| formula | symmetry | case | functional | remark | density of states within about 0.4 eV of the Fermi level [states/eV per atom] |
|---|---|---|---|---|---|
| Ba$_{3}$YHf$_{2}$O$_{9}$ | P$\bar{3}$m1 | K$_\text{Ba}$ (site 1 of 2), 11.1% K doping | HSE06 | doubtful: a missing or small moment may come from starting with too little spin, or none | 0.536 |
| Ta$_{4}$SiSe$_{8}$ | F$\bar{4}$3m | As$_\text{Si}$, 1/4 substitution | HSE06 | - | 0.442 |
| Mn5Si3-type Y$_{5}$Si$_{3}$ | - | Nb$_\text{Si}$, 1/12 substitution | r²SCAN-L | - | 0.682 |
| Mg$_{3}$In | P6$_{3}$/mmc | neutral V$_\text{Mg}$, 24 atoms/cell | HISS | - | 0.340 |